{"compound": "L12 AgPt₃", "space_group": "No. 221", "method": "TASK", "D(E) averaged from about 0.4 eV below to about 0.4 eV above EF [states/eV per atom]": 0.786}
{"compound": "CuGePSe", "space_group": "No. 160", "system": "(11-20) face, 9.6 Å thick layer", "method": "r²SCAN", "IP [eV]": 4.97}